Calculated properties

PBE0-D3(BJ)//ωB97X-D3(BJ) run on gas-phase dissociative electron attachment e⁻ + MoO2(OMe) → MoO(OMe)⁻ + O (remark: not checked against measurements) finished: Eth (thermochemical, 0 K) = 5.32 eV
r2SCAN+rVV10 run on non-polar Pbcn phase of HfO2 with 6.25% of the cations replaced by Ca and 6.25% by Mo, stress-free, one quasi-random Hf28Ca2Mo2O64 cell (remark: not checked against measurements) finished: calculated electronic band gap (counting any defect levels) = 2.5 eV